Within r²SCAN, the neutral nickel vacancy (site 2 of 5) in ordered Ni2Ge0.75Si0.25 (space group Imm2) (36 atoms per supercell) is found to have a mean density of states in a window of roughly ±0.4 eV centred on EF of 0.531 states/eV per atom.
Within GAM, the neutral oxygen vacancy in LaBaO (space group P4/nmm) (24 atoms per supercell) is found to have a mean density of states in a window of roughly ±0.4 eV centred on EF of 1.538 states/eV per atom.
Fe4VTi3Ta4 (space group P2/m) was studied in GGA-PBEsol, where its mean density of states in a window of roughly ±0.4 eV centred on EF equals 1.031 states/eV per atom, its degree of spin polarisation around EF equals -0.09 %, its arithmetic mean of the Voigt and Reuss shear moduli equals 80.61 GPa, its Young's modulus E in the Hill approximation equals 214.2 GPa, its highest Γ-point phonon frequency of the simulation cell equals 409.1 cm⁻¹ and its largest on-site spin moment equals 0.513 μB.
A substitutional silicon impurity at the carbon site in TlTi2C MAX phase (1/8 substitution) was studied in GGA-PBEsol, where its mean density of states in a window of roughly ±0.4 eV centred on EF equals 0.423 states/eV per atom.
Within DFT-LDA, a substitutional arsenic impurity at the tin site (site 5 of 7) in ordered Sn0.4375Ge0.375Si0.1875 (space group P3m1) (1/21 substitution) is found to have a mean density of states in a window of roughly ±0.4 eV centred on EF of 0.204 states/eV per atom.
A neutral native selenium interstitial in W3TaSe5Te3 (space group P3m1) (48 atoms per supercell) was studied in MVS (remark: doubtful: the cells may differ in a second way, such as a distortion that only some of them made, so their differences needn't come from the stated change), where its mean density of states in a window of roughly ±0.4 eV centred on EF equals 0.320 states/eV per atom.
Within r²SCAN, Ir4Co (space group C2/m) is found to have a mean density of states in a window of roughly ±0.4 eV centred on EF of 0.904 states/eV per atom, a degree of spin polarisation around EF of -11.95 % and a largest on-site spin moment of 1.985 μB.
Pd2Pt8Rh (space group C2/m) was studied in DFT-LDA, where its mean density of states in a window of roughly ±0.4 eV centred on EF equals 1.572 states/eV per atom.
A neutral indium antisite on the platinum site (site 3 of 4) in In2ZnPt9 (space group P4/mmm) (24 atoms per supercell) was studied in GGA-PBEsol, where its mean density of states in a window of roughly ±0.4 eV centred on EF equals 0.581 states/eV per atom.
A substitutional copper impurity at the nickel site in NiFe7 (space group P4/mmm) (1/4 substitution) was studied in r²SCAN, where its mean density of states in a window of roughly ±0.4 eV centred on EF equals 0.810 states/eV per atom, its degree of spin polarisation around EF equals -64.78 %, its net μ_spin per cell equals 75.43 μB and its largest on-site spin moment equals 2.663 μB.
Within HISS, Ti4AlSiC2 (space group P-6m2) is found to have a mean density of states in a window of roughly ±0.4 eV centred on EF of 0.294 states/eV per atom.
4Hb-TaS2 (space group P6_3/mmc) was studied in rMGGAC, where its mean density of states in a window of roughly ±0.4 eV centred on EF equals 0.513 states/eV per atom.